Calculated properties

Calculations on Mg substituting for Ga (site 1 of 2) in InGa2Al2As5 [Cm] (1 in 6) with DFT (PBEsol) (remark: doubtful) yield a substitution energy of 0.22 eV.
With DFT (PBEsol), we obtain for S substituting for N (site 6 of 6) in Hf2ZrTa3N6 [P3m1] (1 in 24) (remark: doubtful: two programs disagree under PBEsol) a substitution energy of 3.18 eV.
With PET-OMat-S (machine-learned potential), we obtain for a vanadium substitutional on Ti (site 1 of 2) in C₅Si₃Ti₂ [P3m1] (1 in 6) a substitution energy of 0.39 eV.
With r2SCAN meta-GGA, we obtain for a Bi substitutional on Ge in yttrium aluminum germanide (YAl₂Ge₂) [P3̄m1] (1 in 12) a substitution energy of 1.53 eV.
With DFT (PBE), we obtain for a Cl substitutional on O (3-fold site) in barium lanthanum niobium oxide (Ba₂LaNbO₆) [C2/m] (1 in 18) a substitution energy of 3.32 eV.
Calculations on a Bi substitutional on S (site 6 of 8) in niobium tungsten molybdenum sulfide (NbWMo₂S₈) [P1] (1 in 16) with vdW-DF-C09 (remark: doubtful: it includes the strain energy of another functional's geometry) yield a substitution energy of 2.52 eV.
With PET-OMAD-S (machine-learned potential), we obtain for an In substitutional on Ga in chalcopyrite copper gallium selenide [I4̄2d] (1 in 8) a substitution energy of 0.29 eV.
With PET-OMAD-S (machine-learned potential), we obtain for a Mg substitutional on Sn in NaCl-type tin antimonide (1 in 16) a substitution energy of -0.18 eV.
Calculations on S substituting for P in ZnGeP2 [P-4m2] (1 in 16) with DFT (PBEsol) yield a substitution energy of -0.06 eV.
Calculations on a Mg substitutional on Cu in AlCuSe₄Si [C2] (1 in 6) with AM05 (remark: doubtful: it includes the strain energy of another functional's geometry) yield a substitution energy of -1.78 eV.
With DFT-LDA, we obtain for Cu substituting for Ni in NiSi2 [Fm-3m] (1 in 8) a substitution energy of 1.88 eV.
Calculations on a Se substitutional on P (site 2 of 2) in As₂B₅P₃ [Imm2] (1 in 9) with PET-MAD-S 1.6 (machine-learned potential) yield a substitution energy of 1.09 eV.